At the r²SCAN level, tetragonal palladium tin phosphide Pd₅SnP(112) in P4/mmm (2 Pd termination above PdSnP) shows a direction-averaged surface stress (tensile positive) of 2.5 N/m.

At the r2SCAN+rVV10 with HSE06 band edges level, magnesium incorporated on the gallium sublattice in tetragonal silver gallium aluminum selenide Ag₂GaAlSe₄ in I-4 (Δμ at the growth limit of lowest defect ΔHf) shows a formation energy with the Fermi level at midgap of 0.25 eV.

At the r2SCAN with HSE06 band edges level, carbon incorporated on the oxygen sublattice in monoclinic copper niobium oxide CuNbO₃ in P2₁/c (Wyckoff position 4e (0.05, 0.06, 0.81), at the chemical potential limit most favorable to the defect) shows a formation energy with the Fermi level at midgap of 5.59 eV.

According to r²SCAN, the (111) surface of B2 RhGa in Pm-3m (ending in half a plane of Ga over Rh) has a direction-averaged surface stress (tensile positive) of 1.8 N/m.

At the HSE06 level, carbon incorporated on the aluminum sublattice paired with carbon incorporated on the oxygen sublattice in sapphire (alumina) (remark: a level of C_Al–C_O may be missing) shows a metastable transition level ε(+3/+2) measured from the VBM of 3.57 eV, a metastable transition level ε(+3/+2) measured down from the CBM of 4.54 eV, a metastable transition level ε(+2/+1) measured from the VBM of 2.72 eV, a metastable transition level ε(+2/+1) measured down from the CBM of 5.39 eV, a metastable transition level ε(+1/0) measured from the VBM of 2.95 eV and a metastable transition level ε(+1/0) measured down from the CBM of 5.16 eV.

At the r2SCAN+rVV10 level, beta-rhenium tetrachloride(010) (2 Cl termination above 2 Cl) shows a sphere-integrated magnetic moment of the topmost rhenium atoms of 1.26 Bohr magnetons.

According to HSE06, orthorhombic barium ditelluride(001) in Pnma (Te termination above Ba, from the bulk band edges) has an electron affinity χ of 3.19 eV.

According to r²SCAN, the (100) surface of KSb4F13 in I-4 (ending in F over F, Sb and F) has a F surface-atom displacement along the outward normal, referenced to the slab center of -0.07 Å.

At the r2SCAN+rVV10 level, monoclinic Al₂Cu₂Te₃S(001) in C2 (Te termination above Al, from the bulk band edges) shows an ionization energy of 5.17 eV.

At the r²SCAN level, a dilute Co dopant in cubic zirconium nitride (remark: it replaces Zr; with a chemical potential of -2.72 eV for the replaced atom) shows a ΔH_sol (elemental solute reference) of 0.88 eV.

At the r2SCAN with HSE06 band edges level, interstitial hydrogen in rhombohedral perovskite AlBiO₃ shows a transition level ε(+1/-1) measured from the VBM of 3.83 eV and a transition level ε(+1/-1) measured down from the CBM of 0.31 eV.

According to r²SCAN, oxygen incorporated on the fluorine sublattice paired with a calcium vacancy in cubic calcium fluoride (remark: O_F–v_Ca(-3) may not be converged; O_F–v_Ca can rearrange into a lower defect) has a lowest total energy found for defects 4.51 Å apart minus that of the nearest pair in the -3 charge state of -0.91 eV.

According to r²SCAN, trigonal barium chromium oxide Ba₅Cr₅O₁₄(10-10) in P-3m1 (Ba₂CrO₂ termination above O) has a sphere-integrated magnetic moment of the topmost chromium atoms of 1.42 Bohr magnetons.

According to r2SCAN with HSE06 band edges, sulfur incorporated on the chlorine sublattice in orthorhombic BaSbO₂Cl in Cmcm has a ZPL energy for electron capture by the 0 charge state of 2.73 eV, a lattice relaxation energy for electron capture by the 0 charge state of 0.80 eV, a mean phonon energy ħω for electron capture at q = 0 of 38 meV, a lower-bound estimate of the Huang–Rhys parameter S for electron trapping in charge state 0 of 21.1, a classical ΔEb for nonradiative electron capture at charge 0 of 1.16 eV and an Eem (radiative e⁻ capture, initial charge 0) of 1.93 eV.

At the r2SCAN with HSE06 band edges level, nitrogen incorporated on the sulfur sublattice in orthorhombic cadmium beryllium sulfide CdBeS₂ in Pna2₁ (4a site, fractional coordinates 0.05, 0.6, 0.66, growth limit where the defect forms most readily) shows an E_f(q = +1, EF = E_VBM) of 2.46 eV, an E_f(q = 0, EF = E_VBM) of 3.01 eV and an E_f(q = -1, EF = E_VBM) of 3.71 eV.

According to r2SCAN+U, monoclinic MnRbP₂O₇(110) in P2₁/c (O termination above half a layer of Rb₂O₂ and Rb) has a surface energy per unit area of 0.49 J/m².

At the r2SCAN with HSE06 band edges level, holmium incorporated on the zinc sublattice in orthorhombic zinc diselenite in Pbcn (μi fixed by the host's decomposition phases) (remark: further charges may be stable) shows an E_f(q = +1, EF = E_VBM) of -0.96 eV.

At the CCSD(T) embedded in RPA+ level, a neutral chlorine vacancy in rubidium chloride (rock-salt, neutral, unpaired electrons: 1) (remark: this method missed its lab check) shows a ΔEf referenced to half a gas-phase Cl₂ molecule of 4.97 eV.

According to r2SCAN+U, tetragonal strontium nickel vanadium oxide SrNi₂V₂O₈(110) in I4₁cd (half a layer of O termination above O (out of NiV₂O₄), NiV₂O₃ (out of NiV₂O₄), half a layer of O, O, Sr₂Ni₂O₂, O and 2 O) has an occupied surface-state energy relative to the VBM of 0.96 eV and a direction-averaged surface stress (tensile positive) of 0.1 N/m.

According to HSE06, carbon incorporated on the antimony sublattice in wurtzite aluminum antimonide has a transition level ε(0/-1) measured from the VBM of 0.05 eV and a transition level ε(0/-1) measured down from the CBM of 1.59 eV.

At the r2SCAN with HSE06 band edges level, germanium incorporated on the phosphorus sublattice in monoclinic magnesium tetraphosphide in P2₁/c (Wyckoff position 4e (0.4, 0.61, 0.1), at the chemical potential limit most favorable to the defect) shows an E_f(q = 0, EF = E_VBM) of 1.21 eV and an E_f(q = -1, EF = E_VBM) of 1.29 eV.

At the r²SCAN level, diffusion of interstitial copper in boron arsenide (zinc-blende, +1 charge state) (remark: this method missed its lab check) shows a three-dimensional diffusion barrier of 1.16 eV.

According to r2SCAN+U, monoclinic MnCa₂SbO₆ in P2₁/m has an E_hull of 14 meV/atom, a calculated density of 4.97 g/cc and a formation energy E_f calculated with spin–orbit coupling (SOC) of -2.525 eV per atom.

According to r²SCAN, a self-trapped electron in SnGe3O8 in Immm (remark: no self-trapped carrier was found) has a self-trapping energy of 0.00 eV.